First-principles data

HSE06 gives Pb4SSe2Te (#121) a computed band gap of 1.02 eV.
LDA gives YC (yttrium carbide) (#63) (on the lattice of YB) a density of states within about 0.2 eV of the Fermi level of 0.477 states/eV per atom and a mean Fermi velocity of 4.621 10⁵ m/s.